Simulation summary

formula  space group  case  functional  remark  result  experimental value
Au₂RuMoO₆  P3  -  r²SCAN  -  mass density 8.51 g/cc; E_hull (compound itself excluded from the hull) 58 meV per atom; energy of cohesion 4.73 eV per atom; D(E_F) 0.20 per eV per atom  -
Ba₂NiThO₆  R3̄m  -  r²SCAN  -  mass density 7.01 g/cc; E_hull (compound itself excluded from the hull) 76 meV per atom; energy of cohesion 5.89 eV per atom  -
ThGaSi  P-4m2  -  r²SCAN  -  volume 21.4 Å3/atom  -
FeInIrS5  C2/m  -  r2SCAN+rVV10  -  volume 17.2 Å3/atom  -
Rh₃F₄  R3̄  -  r²SCAN  the magnetic order is undecided  site magnetic moment (max.) 0.65 μB; saturation magnetisation μ_0M_s 0.12 T; magnetic energy difference ΔE = E_other − E_FM (lowest-energy other order) 1 meV per magnetic atom  -
Co₂Pd₃  R3̄m  -  r²SCAN  -  site magnetic moment (max.) 2.11 μB; saturation magnetisation μ_0M_s 0.83 T; abs(P(E_F)) 66 %; magnetic energy difference ΔE = E_other − E_FM (lowest-energy other order) 7 meV per magnetic atom  -
rubidium auride oxide (001)  Pnma  -  r²SCAN  -  surface formation energy 0.21 J/m2  -
Mg2Ti3  P4/nmm  -  PET-MAD, harmonic, on a structure that the potential relaxed and DFT didn't  -  lowest Γ-point optical phonon frequency from a machine-learned potential (negative if imaginary) 52 cm^-1; maximum phonon frequency at Γ from a machine-learned interatomic potential (no NAC) 281 cm^-1; lowest phonon frequency at cell-doubling wavevectors from a machine-learning potential (negative if imaginary) 27 cm^-1; most negative phonon frequency (MLIP, 0 if no imaginary modes) 0 cm^-1; MLIP maximum phonon frequency 313 cm^-1; MLIP-predicted mean phonon wavenumber 200 cm^-1  -
Cr₂Zn  Cmme  -  r²SCAN  -  formation energy per atom 0.03 eV per atom  -
In₂WN₄  Fd3̄m  -  r²SCAN  -  mass density 8.68 g/cc; E_hull (compound itself excluded from the hull) 93 meV per atom; energy of cohesion 4.73 eV per atom  -
BaCo₂NbN₃  Pm  -  r²SCAN  -  formation energy per atom -0.60 eV per atom  -
LiBa₂Sr₂AlMo₂O₁₂  I4₁/amd  -  r²SCAN  -  volume 12.4 Å3/atom  -
ScAs₃Se₆  C2/m  -  r2SCAN+rVV10  -  mass density 5.04 g/cc; E_hull (compound itself excluded from the hull) 16 meV per atom; energy of cohesion 3.54 eV per atom  -
Ni₃SiO₅  P1̄  -  r2SCAN+U  -  computed smallest valence-to-conduction band separation at the same k-point 2.05 eV  -
YP  F-43m  -  r2SCAN+rVV10  -  mass density 3.23 g/cc; energy of cohesion 5.22 eV per atom  YP (Fm-3m): density = 4.32 g/cm³ (X-ray), cohesive energy = 1051 kJ/mol (heats of formation)
dinickel boride (312)  I4/mcm  without spin polarization  r²SCAN  -  work function φ 5.10 eV  -
Zr2CrAg  P4/n  -  r²SCAN  -  net magnetization 0.00 Bohr magnetons per atom  -
La₂MgPtSe₅  P2₁/c  -  r2SCAN+rVV10  -  volume 25.3 Å3/atom  -
AuTaO₄  C2/c  -  r²SCAN  -  formation energy per atom -1.81 eV per atom  -
SbSe₂  C2/m  -  r2SCAN+rVV10  -  formation energy per atom -0.18 eV per atom  -
FeIr₂B (202̄3)  P6₃/mmc  -  r²SCAN  -  surface formation energy 2.31 J/m2  -
MgHfZn2  P63/mmc  -  r²SCAN  -  computed E_g 0.00 eV  -
Cu3SiO5  I-42m  -  r²SCAN  -  site magnetic moment (max.) 0.63 μB; saturation magnetisation μ_0M_s 0.00 T; magnetic energy difference ΔE = E_other − E_FM (lowest-energy other order) -39 meV per magnetic atom  -
Ni4SbAs3  Pmmn  -  PBEsol  -  formation energy per atom -0.32 eV per atom  -